TlCaBrCl<sub>2</sub> [#63] by r2SCAN+rVV10 shifted to the HSE06 gap => a-axis refractive index at 589 nm 1.97, refractive index at 589 nm for light polarized along b 2.00, index of refraction for c-polarized light (589 nm) 1.95